| formula | method | remark | energy relative to the C2/c structure [meV/atom] |
|---|---|---|---|
| high quartz (SiO2) | WC | doubtful: it includes the strain energy of another functional's geometry | 5.52 |